Task: estimate the HSE06 result for the orthorhombic Zr5CN4 (010) surface (space group Immm) (film thickness 4.6 Å).
Answer: calculated bandgap energy 0.00 eV